DFT results

Crystal	Symmetry	Method	Ni–Ni nearest-neighbor distance [angstrom]	Nearest-neighbour bond length d(Ni–Ge) [angstrom]	Nearest-neighbour bond length d(Y–Ni) [angstrom]
Y2Ni2Ge	C2/c	DFT-r2SCAN	2.46	2.50	2.85